Simulation summary

| Compound | Symmetry | Functional | Result |
|---|---|---|---|
| SnMgO2 | P4mm | optB88-vdW | volume per atom 17.7 A^3/atom |
| InS | R3m | PBE+D3 | min. optical phonon freq. at Γ (imag. as negative) 47.06 1/cm |